First-principles data

Within DFT-r2SCAN, a Si vacancy near the interface of SiO2 on Si(001) under 1.5% biaxial tension (2.1 Å into the Si from interface 1, at a site bonded to 4 Si) (remark: one site in one model; shallow levels aren't counted; the defect moves or rebonds away from this site; includes a wider rearrangement of the stack; its rebonding leaves an atom further out short of a bond) is found to have a stable defect charge at E$_F$ − E$_V$ = 0, with E$_V$ that of Si of 0.00 e and an equilibrium defect charge for the Fermi level at E$_C$ of Si of -1 e.

Within HISS, V_O near the Si$_2$N$_2$O/Si(001) interface (0.3 Å from interface 1 in a-Si$_2$N$_2$O, coordinated by 2 Si) (remark: one site in one model; shallow levels aren't counted; includes a wider rearrangement of the stack) is found to have a stable defect charge at E$_F$ − E$_V$ = 0, with E$_V$ that of Si of 2 e and an equilibrium defect charge for the Fermi level at E$_C$ of Si of 0.00 e.

an O vacancy with added S near the HfO$_2$/Si(001) interface (depth 0.3 Å into a-HfO$_2$ above interface 1, the upper Si(001) face) was studied in DFT-r2SCAN (remark: one site in one model; shallow levels aren't counted; includes a wider rearrangement of the stack), where its stable defect charge at E$_F$ − E$_V$ = 0, with E$_V$ that of Si equals 2 e and its equilibrium defect charge for the Fermi level at E$_C$ of Si equals 0.00 e.

Within DFT-r2SCAN, V_N near the Si$_3$N$_4$/Si(001) interface (depth in a-Si$_3$N$_4$ = 0.3 Å, relative to interface 1) (remark: one site in one model; shallow levels aren't counted; the carrier is trapped on other atoms nearby; the defect moves or rebonds away from this site) is found to have a stable defect charge at E$_F$ − E$_V$ = 0, with E$_V$ that of Si of 0.00 e and an equilibrium defect charge for the Fermi level at E$_C$ of Si of -1 e.

Within DFT-r2SCAN, interstitial H near the interfaces of the ZrO$_2$/SiO$_2$ stack on Si(001) (0.7 Å into a-SiO$_2$ from interface 2 (first SiO$_2$-ZrO$_2$ interface), bonded to 1 O for q = +1, to 2 Zr for q = -1) (remark: one site in one model; shallow levels aren't counted; its depth differs with its charge) is found to have a stable defect charge at E$_F$ − E$_V$ = 0, with E$_V$ that of Si of 1 e and an equilibrium defect charge for the Fermi level at E$_C$ of Si of -1 e.